Computed values

Crystal, Symmetry, System, Method, Result, measured
SnClF, Pnma, -, r²SCAN+rVV10, density 4.35 g/cm³; energy above competing phases -5 meV/atom; cohesive energy 3.74 eV/atom, -
LiBS2, Pna21, -, DFT (PBE), density 2.26 g/cm³; cohesive energy 4.28 eV/atom, -
FeSmSb2, P4/nmm, -, DFT (PBE), density 7.95 g/cm³; energy above competing phases 78 meV/atom; states at Fermi level 0.67 per eV per atom, -
Ce2Sn9As9, R-3m, -, DFT (PBE), density 6.41 g/cm³; energy above competing phases 42 meV/atom; cohesive energy 3.51 eV/atom; states at Fermi level 0.93 per eV per atom, -
Sm(OH)S·H2O, Cm, -, vdW-DF-cx, density 4.14 g/cm³; energy above competing phases 39 meV/atom, -
VNiLiF6, P42nm, -, r²SCAN+U, density 3.92 g/cm³; energy above competing phases -9 meV/atom, -
LaRb3I6, R3, -, r2SCAN meta-GGA, density 3.54 g/cm³; energy above competing phases 35 meV/atom; cohesive energy 3.11 eV/atom, -
Be2CaN2, P-3m1, -, r2SCAN meta-GGA, density 3.14 g/cm³; energy above competing phases 93 meV/atom; cohesive energy 5.03 eV/atom, -
K2Ti2O5, P4/nmm, -, r2SCAN meta-GGA, density 3.05 g/cm³; energy above competing phases 55 meV/atom; cohesive energy 5.67 eV/atom, -
TcNaSi2O6, C2/c, -, r2SCAN meta-GGA, density 4.18 g/cm³; energy above competing phases 59 meV/atom; cohesive energy 5.82 eV/atom, -
Co2LaB3, I4/mmm, -, r2SCAN meta-GGA, density 6.48 g/cm³; energy above competing phases 284 meV/atom; cohesive energy 5.50 eV/atom; states at Fermi level 0.26 per eV per atom, -
Sc2PbO4, Cmcm, -, r²SCAN+rVV10, density 6.67 g/cm³; energy above competing phases 106 meV/atom; cohesive energy 6.33 eV/atom, -
CsTaB2O6, Pmn21, -, DFT (PBE), density 4.76 g/cm³; cohesive energy 6.60 eV/atom, -
Os2TaLu, Pm-3m, -, r2SCAN meta-GGA, density 17.92 g/cm³; energy above competing phases -68 meV/atom; cohesive energy 7.59 eV/atom; states at Fermi level 0.11 per eV per atom, -
BeCu2, P4122, no spin, r2SCAN meta-GGA, density 7.23 g/cm³; cohesive energy 3.87 eV/atom; states at Fermi level 0.30 per eV per atom, -
SnBaAg2Se4, I222, -, r2SCAN meta-GGA, density 5.71 g/cm³; energy above competing phases -33 meV/atom; cohesive energy 3.52 eV/atom, "density = 5.941 g/cm³ (orthorhombic, X-ray density)"